{"formula": "the gas-phase silylation VOCl3 + SiH4 → VO(SiH3)Cl2 + HCl", "xc": "transition-state theory with Eckart tunneling on ωB97M-V//ωB97X-D3(BJ)", "remark": "not checked against measurements", "log10 of the bimolecular rate constant in cm³/(molecule·s) at 100 °C (high-pressure limit)": -34.7, "log10 of the bimolecular rate constant in cm³/(molecule·s) at 200 °C (high-pressure limit)": -30.0, "log10 of the bimolecular rate constant in cm³/(molecule·s) at 300 °C (high-pressure limit)": -26.9, "log10 of the bimolecular rate constant in cm³/(molecule·s) at 400 °C (high-pressure limit)": -24.7}
{"formula": "the gas-phase oxidative addition Ni(PF3)3 + HI → NiHI(PF3)3", "xc": "transition-state theory with Eckart tunneling on ωB97M-V//ωB97X-D3(BJ)", "remark": "this method missed its lab check on rates; in ωB97M-V at 300 °C it's limited by collisions, so only an upper bound; overstated, as the saddle lies below the reactants; may be far slower at low pressure", "log10 of the bimolecular rate constant in cm³/(molecule·s) at 100 °C (high-pressure limit)": -9.6, "log10 of the bimolecular rate constant in cm³/(molecule·s) at 200 °C (high-pressure limit)": -9.6, "log10 of the bimolecular rate constant in cm³/(molecule·s) at 300 °C (high-pressure limit)": -9.7, "log10 of the bimolecular rate constant in cm³/(molecule·s) at 400 °C (high-pressure limit)": -10.0}
{"formula": "gas-phase reaction HfCpCl3 + Si(OH)3(Si(OH)3) → Hf(Si(OH)3)CpCl2 + SiCl(OH)3", "case": "second reactant: a molecular model of an oxygen vacancy, which is an Si-Si bond; surface modeled: silica", "xc": "transition-state theory with Eckart tunneling on ωB97M-V//ωB97X-D3(BJ)", "remark": "not checked against measurements; another of the model's groups binds in the highest saddle, which may lie too low; a far lower saddle may exist", "log10 of the bimolecular rate constant in cm³/(molecule·s) at 100 °C (high-pressure limit)": -23.6, "log10 of the bimolecular rate constant in cm³/(molecule·s) at 200 °C (high-pressure limit)": -22.6, "log10 of the bimolecular rate constant in cm³/(molecule·s) at 300 °C (high-pressure limit)": -21.9, "log10 of the bimolecular rate constant in cm³/(molecule·s) at 400 °C (high-pressure limit)": -21.4}
{"formula": "gas-phase reaction H2O + Si(OCH3)(OSiH3)3 → CH3OH + Si(OH)(OSiH3)3", "case": "second reactant: a molecular model of a methoxy group; surface modeled: silica", "xc": "transition-state theory with Eckart tunneling on PW6B95-D3(BJ)//ωB97X-D3(BJ)", "remark": "not checked against measurements", "log10 of the bimolecular rate constant in cm³/(molecule·s) at 100 °C (high-pressure limit)": -27.5, "log10 of the bimolecular rate constant in cm³/(molecule·s) at 200 °C (high-pressure limit)": -24.9, "log10 of the bimolecular rate constant in cm³/(molecule·s) at 300 °C (high-pressure limit)": -23.1, "log10 of the bimolecular rate constant in cm³/(molecule·s) at 400 °C (high-pressure limit)": -21.8}
{"formula": "gas-phase abstraction reaction of H atoms with NbCl5 to give NbCl4 and HCl", "xc": "transition-state theory with Eckart tunneling on CCSD(T)//ωB97X-D3(BJ)", "remark": "not checked against measurements; its basis overbinds saddles with such heavy atoms, so the barrier is probably too low", "log10 of the bimolecular rate constant in cm³/(molecule·s) at 100 °C (high-pressure limit)": -12.3, "log10 of the bimolecular rate constant in cm³/(molecule·s) at 200 °C (high-pressure limit)": -11.8, "log10 of the bimolecular rate constant in cm³/(molecule·s) at 300 °C (high-pressure limit)": -11.4, "log10 of the bimolecular rate constant in cm³/(molecule·s) at 400 °C (high-pressure limit)": -11.1}
{"formula": "the gas-phase reaction Hf(CH3O)(MeCp)2(CH3) + SiH3OH → Hf(OSiH3)(MeCp)2(CH3) + CH3OH", "case": "second reactant: a molecular model of a lone silanol, in its smallest model; surface modeled: silica", "xc": "transition-state theory with Eckart tunneling on PW6B95-D3(BJ)//ωB97X-D3(BJ)", "remark": "not checked against measurements; overstated, as the saddle lies below the reactants", "log10 of the bimolecular rate constant in cm³/(molecule·s) at 100 °C (high-pressure limit)": -15.2, "log10 of the bimolecular rate constant in cm³/(molecule·s) at 200 °C (high-pressure limit)": -15.4, "log10 of the bimolecular rate constant in cm³/(molecule·s) at 300 °C (high-pressure limit)": -15.5, "log10 of the bimolecular rate constant in cm³/(molecule·s) at 400 °C (high-pressure limit)": -15.6}
{"formula": "the gas-phase reaction H2O + Si(CH3)(OSiH3)3 → CH4 + Si(OH)(OSiH3)3", "case": "second reactant: a molecular model of a methyl; surface modeled: a low-k organosilicate", "xc": "transition-state theory with Eckart tunneling on ωB97M-V//ωB97X-D3(BJ)", "remark": "not checked against measurements", "log10 of the bimolecular rate constant in cm³/(molecule·s) at 100 °C (high-pressure limit)": -38.6, "log10 of the bimolecular rate constant in cm³/(molecule·s) at 200 °C (high-pressure limit)": -33.5, "log10 of the bimolecular rate constant in cm³/(molecule·s) at 300 °C (high-pressure limit)": -30.1, "log10 of the bimolecular rate constant in cm³/(molecule·s) at 400 °C (high-pressure limit)": -27.7}
{"formula": "gas-phase oxidative-addition pathway from Pt(CH3)2(CO) + HCl to PtH(CH3)2Cl(CO)", "xc": "transition-state theory with Eckart tunneling on PBE0-D3(BJ)//ωB97X-D3(BJ)", "remark": "the same calculation in ωB97M-V missed its lab check on rates; overstated, as the saddle lies below the reactants; may be far slower at low pressure", "log10 of the bimolecular rate constant in cm³/(molecule·s) at 100 °C (high-pressure limit)": -12.7, "log10 of the bimolecular rate constant in cm³/(molecule·s) at 200 °C (high-pressure limit)": -12.7, "log10 of the bimolecular rate constant in cm³/(molecule·s) at 300 °C (high-pressure limit)": -12.8, "log10 of the bimolecular rate constant in cm³/(molecule·s) at 400 °C (high-pressure limit)": -12.7}